DFT results

r2SCAN on HSE06 geometries run on alpha-quartz SiO₂, V_Si-Hᵢ pair, charge +1, spin 1, about C1 symmetry, nucleus: O with 1 O at 1.21 Å, part of the defect, 1.21 Å from the atom with the most spin finished: quadrupole coupling eQVzz/h of ¹⁷O = -8.84 MHz, net spin on the atom (in its Voronoi cell) = 0.959 electrons
r2SCAN on HSE06 geometries run on monoclinic ordered Hf₀.₅Zr₀.₅O₂ (Pc, monoclinic), F_O-V_O pair, polar orthorhombic phase, Hf and Zr in alternate (001) planes, charge 0, spin 1/2, on the O site with 2 Hf and 1 Zr at a mean 2.11 Å and the O site with 2 Hf and 2 Zr at a mean 2.19 Å, about C1 symmetry, nucleus: O with 2 Hf at 2.03 to 2.17 Å and 1 Zr at 2.09 Å, 3.58 Å from the atom with the most spin finished: quadrupole coupling eQVzz/h of ¹⁷O = 1.70 MHz, net spin on the atom (in its Voronoi cell) = 0.051 electrons